Calculated properties

Calculations on tetragonal ZnGeSi2N4 [I-4, tetragonal] (at p = 6 GPa) with PBEsol yield a volume strain ε_V of -3.167 %.